## (210) K2NaMoF6 surface (Fm-3m), a half layer of K2F2 termination above NaMoF4
r2SCAN+U results
surface energy σ: 0.62 J/m²

## (112) β-CrPO4 surface (Cmcm), O termination above O, from the bulk band edges
HSE06 hybrid DFT results
ionization potential: 8.56 eV

## EuCuAs (P63/mmc), (10-11) surface, ending in half a plane of Eu over Cu
r2SCAN meta-GGA results
vertical relaxation of surface europium (negative towards the centre of the slab): -0.29 Å

## CoSb2-type RhP2, neutral P monovacancy, 4e (0.34, 0.62, 0.13), P-rich environment
r2SCAN meta-GGA results
E_f: 3.25 eV

## (001) C20H28N4NiO14 surface (P-1), H termination above H (out of CHO), HN (out of H2N), H (out of H2N), C, CO (out of CHO), H, H and C, from the bulk band edges
HSE06 hybrid DFT results
ionization potential: 5.36 eV

## Mg3WN4 (Pmn21), N vacancy, site 2a at 0 0.14 0.6
r2SCAN with HSE06 band edges results
remark: further charges may be stable
unpaired-electron count n_unp at a net charge of +2: 1
unpaired-electron count n_unp at a net charge of +1: 0.00
unpaired-electron count n_unp at a net charge of 0: 1
unpaired-electron count n_unp at a net charge of -1: 2
unpaired-electron count n_unp at a net charge of -2: 1

## WO2Cl2 (Pmc21), Se replacing Cl
HSE06 hybrid DFT results
remark: further charges may be stable
E(3+/2+) - E_VBM: 1.29 eV
E_CBM - E(3+/2+): 1.90 eV
E(2+/1+) - E_VBM: 1.30 eV
E_CBM - E(2+/1+): 1.90 eV
E(1+/0) - E_VBM: 2.21 eV
E_CBM - E(1+/0): 0.98 eV

## (001) Ba5Se4S surface (Immm), a half layer of BaSe termination above BaS, from the bulk band edges
r2SCAN+rVV10 results
conduction band minimum below the vacuum level: 2.37 eV

## WMoO6 (Amm2), Ta on Mo's site
r2SCAN with HSE06 band edges results
unpaired-electron count n_unp at a net charge of +2: 1
unpaired-electron count n_unp at a net charge of +1: 0.00
unpaired-electron count n_unp at a net charge of -1: 0.00

## (011) β-ReCl4 surface, Cl termination above Cl, Cl and Cl, from the bulk band edges
r2SCAN+rVV10 results
ionization potential: 6.79 eV

## alpha-quartz-type GaAsO4 (P3121), Ga on As's site
r2SCAN with HSE06 band edges results
unpaired-electron count n_unp at a net charge of +3: 1
unpaired-electron count n_unp at a net charge of +2: 0.00
unpaired-electron count n_unp at a net charge of +1: 1
unpaired-electron count n_unp at a net charge of 0: 0.00
unpaired-electron count n_unp at a net charge of -1: 1
unpaired-electron count n_unp at a net charge of -2: 0.00

## (011) Ba2FeSbS5 surface (Pnma), BaS termination above SbS2, from the bulk band edges
r2SCAN+rVV10 results
conduction band minimum below the vacuum level: 3.24 eV